Computed values

Formula	Space group	Theory	Calculated least direct gap by G0W0 with spin-orbit coupling [eV]	Calculated excess of the least direct gap over the band gap by G0W0 with spin-orbit coupling [eV]
monoclinic InSbS	C2/m, monoclinic	G₀W₀@r2SCAN (with r2SCAN's spin-orbit coupling added)	1.95	0.36